Computed values

| compound | space group | case | functional | result |
|---|---|---|---|---|
| LaGdAc2O6 | Pm | - | r2SCAN | average volume per atom 16.9 Å3/atom |
| Ga2AsP (1.13 µm, 1e15 cm⁻³ doping) | - | - | VASP (mBJ) | electrical breakdown voltage 52.3 V; electron drift velocity at the onset of breakdown 0.573 10⁷ cm/s; electric field at α_p = 10⁴ cm⁻¹ 0.468 MV/cm |
| TaRhBa2O6 | Fm-3m, no. 225 | (1 0 0) surface | r2SCAN | E_surf 1.33 J m⁻² |
| AlReLi | P4/nmm, no. 129 | (0 0 1) surface | r2SCAN+rVV10 | E_surf 0.46 J m⁻² |